In4P2NSb (space group Pmm2) by PBEsol => GH 27.92 GPa, isotropic Young's modulus in the Voigt–Reuss–Hill (VRH) scheme 73.40 GPa, Poisson's ratio (Hill) 0.315, empirical-model Hv 4.216 GPa, longitudinal sound speed in the polycrystalline material 4.287 km s⁻¹, vt (polycrystal) 2.230 km s⁻¹
MoRhCu4 (space group F-43m) by SevenNet-l3i5 (machine-learned potential) => GH 72.56 GPa, isotropic Young's modulus in the Voigt–Reuss–Hill (VRH) scheme 193.8 GPa, elastic constant C11 297.8 GPa, elastic constant C12 144.8 GPa, elastic constant C44 70.04 GPa, Poisson's ratio (Hill) 0.335
Lu3CuO6 (space group P-1, No. 2) by MACE-MPA-0 (machine-learned potential) => GH 65.57 GPa, isotropic Young's modulus in the Voigt–Reuss–Hill (VRH) scheme 172.5 GPa, Poisson's ratio (Hill) 0.315, longitudinal sound speed in the polycrystalline material 5.140 km s⁻¹, vt (polycrystal) 2.669 km s⁻¹, elastic Debye temperature θD 384.8 K
Mn2CuGa (space group P4/mmm, No. 123) by PET-OMat-S (machine-learned potential) => GH 63.22 GPa, isotropic Young's modulus in the Voigt–Reuss–Hill (VRH) scheme 157.9 GPa, elastic constant C11 168.6 GPa, elastic constant C12 55.97 GPa, elastic constant C13 84.19 GPa, elastic constant C33 159.6 GPa
CsCdIrCl6 (space group P312, No. 149) by r²SCAN => GH 7.39 GPa, isotropic Young's modulus in the Voigt–Reuss–Hill (VRH) scheme 19.66 GPa, elastic constant C11 36.55 GPa, elastic constant C12 18.64 GPa, elastic constant C13 12.13 GPa
CaInSbSe (space group R3m, No. 160) by PBEsol => GH 5.62 GPa, isotropic Young's modulus in the Voigt–Reuss–Hill (VRH) scheme 16.06 GPa, elastic constant C11 57.88 GPa, elastic constant C12 31.69 GPa, elastic constant C13 26.47 GPa
Co2Pt2PdNi (space group P4mm, No. 99) by EAM (force field) => GH 61.90 GPa, isotropic Young's modulus in the Voigt–Reuss–Hill (VRH) scheme 168.8 GPa, elastic constant C11 307.0 GPa, elastic constant C12 138.7 GPa, elastic constant C13 185.1 GPa, elastic constant C33 234.2 GPa
IrRhPb4 (space group P4/mmm, No. 123) by PET-OMat-S (machine-learned potential) => GH 8.23 GPa, isotropic Young's modulus in the Voigt–Reuss–Hill (VRH) scheme 23.90 GPa, elastic constant C11 93.85 GPa, elastic constant C12 86.01 GPa, elastic constant C13 68.72 GPa, elastic constant C33 112.5 GPa
Hg3Zn3Se4Te2 (space group P3m1, No. 156) by PET-OMAD-S (machine-learned potential) => GH 18.11 GPa, isotropic Young's modulus in the Voigt–Reuss–Hill (VRH) scheme 48.58 GPa, elastic constant C11 78.90 GPa, elastic constant C12 36.81 GPa, elastic constant C13 34.45 GPa, elastic constant C33 90.32 GPa
Rb2NaCoH6 (space group P-3m1, No. 164) by PBEsol => GH 9.32 GPa, isotropic Young's modulus in the Voigt–Reuss–Hill (VRH) scheme 22.83 GPa, elastic constant C11 31.15 GPa, elastic constant C12 9.61 GPa, elastic constant C13 -1.28 GPa
Fe2Co3PdNi2 (space group Cmmm, No. 65) by PET-OMat-S (machine-learned potential) => GH 79.57 GPa, isotropic Young's modulus in the Voigt–Reuss–Hill (VRH) scheme 208.3 GPa, Poisson's ratio (Hill) 0.309, longitudinal sound speed in the polycrystalline material 5.614 km s⁻¹, vt (polycrystal) 2.953 km s⁻¹, elastic Debye temperature θD 433.6 K
LaPtSbO6 (space group P312, No. 149) by SevenNet-l3i5 (machine-learned potential) => GH 43.71 GPa, isotropic Young's modulus in the Voigt–Reuss–Hill (VRH) scheme 118.3 GPa, elastic constant C11 210.8 GPa, elastic constant C12 126.2 GPa, elastic constant C13 100.5 GPa, elastic constant C33 160.1 GPa
AgCu2PS4 (space group I-42m) by MACE-MPA-0 (machine-learned potential) => GH 21.23 GPa, isotropic Young's modulus in the Voigt–Reuss–Hill (VRH) scheme 57.00 GPa, elastic constant C11 84.10 GPa, elastic constant C12 55.70 GPa, elastic constant C13 48.82 GPa, elastic constant C33 71.30 GPa
Zr6RuRh (space group I4/mmm, No. 139) by PET-MAD-S 1.6 (machine-learned potential) => GH 43.54 GPa, isotropic Young's modulus in the Voigt–Reuss–Hill (VRH) scheme 113.9 GPa, elastic constant C11 156.4 GPa, elastic constant C12 81.54 GPa, elastic constant C13 76.94 GPa, elastic constant C33 118.5 GPa
Sc3Ir4Zn (space group R-3m, No. 166) by PET-OMat-S (machine-learned potential) => GH 63.75 GPa, isotropic Young's modulus in the Voigt–Reuss–Hill (VRH) scheme 169.4 GPa, elastic constant C11 262.1 GPa, elastic constant C12 122.5 GPa, elastic constant C13 110.0 GPa, elastic constant C33 273.3 GPa
FeCo9Zn2 (space group P4/mmm) by PET-OMat-S (machine-learned potential) => GH 65.79 GPa, isotropic Young's modulus in the Voigt–Reuss–Hill (VRH) scheme 173.6 GPa, elastic constant C11 209.2 GPa, elastic constant C12 135.3 GPa, elastic constant C13 138.0 GPa, elastic constant C33 203.5 GPa
Bi3Sb2Se2 (space group C2/m) by PET-OMAD-S (machine-learned potential) => GH 12.27 GPa, isotropic Young's modulus in the Voigt–Reuss–Hill (VRH) scheme 33.66 GPa, Poisson's ratio (Hill) 0.371, longitudinal sound speed in the polycrystalline material 2.763 km s⁻¹, vt (polycrystal) 1.251 km s⁻¹, elastic Debye temperature θD 133.5 K
HfV2N2 (space group Immm, No. 71) by PET-OMAD-S (machine-learned potential) => GH 112.5 GPa, isotropic Young's modulus in the Voigt–Reuss–Hill (VRH) scheme 285.8 GPa, Poisson's ratio (Hill) 0.270, longitudinal sound speed in the polycrystalline material 6.301 km s⁻¹, vt (polycrystal) 3.535 km s⁻¹, elastic Debye temperature θD 520.8 K
Hg3BeSTe3 (space group R3m, No. 160) by PBEsol => GH 15.76 GPa, isotropic Young's modulus in the Voigt–Reuss–Hill (VRH) scheme 42.61 GPa, elastic constant C11 68.68 GPa, elastic constant C12 34.78 GPa, elastic constant C13 34.46 GPa, elastic constant C33 90.35 GPa
Au5CoNi2 (space group I4/mmm, No. 139) by PET-OMat-S (machine-learned potential) => GH 32.70 GPa, isotropic Young's modulus in the Voigt–Reuss–Hill (VRH) scheme 91.28 GPa, elastic constant C11 177.9 GPa, elastic constant C12 120.3 GPa, elastic constant C13 137.7 GPa, elastic constant C33 163.2 GPa
HfMgTi2Sb2 (space group I4mm), on the lattice of HfMgTi2Bi2 by SevenNet-0 (machine-learned potential) => GH 10.18 GPa, isotropic Young's modulus in the Voigt–Reuss–Hill (VRH) scheme 28.21 GPa, elastic constant C11 55.35 GPa, elastic constant C12 24.37 GPa, elastic constant C13 35.65 GPa, elastic constant C33 82.35 GPa
Nb3Ru2Mo2 (space group R-3m, No. 166) by PET-OMat-S (machine-learned potential) => GH 80.28 GPa, isotropic Young's modulus in the Voigt–Reuss–Hill (VRH) scheme 214.6 GPa, elastic constant C11 323.2 GPa, elastic constant C12 163.5 GPa, elastic constant C13 169.5 GPa, elastic constant C33 319.0 GPa
Zr2HfWN4 (space group C2/m) by SevenNet-l3i5 (machine-learned potential) => GH 72.05 GPa, isotropic Young's modulus in the Voigt–Reuss–Hill (VRH) scheme 197.6 GPa, Poisson's ratio (Hill) 0.371, longitudinal sound speed in the polycrystalline material 5.746 km s⁻¹, vt (polycrystal) 2.599 km s⁻¹, elastic Debye temperature θD 384.4 K
BaGa2GeO6 (space group R-3) by SevenNet-l3i5 (machine-learned potential) => GH 43.26 GPa, isotropic Young's modulus in the Voigt–Reuss–Hill (VRH) scheme 113.4 GPa, elastic constant C11 228.7 GPa, elastic constant C12 86.17 GPa, elastic constant C13 36.98 GPa, elastic constant C33 151.8 GPa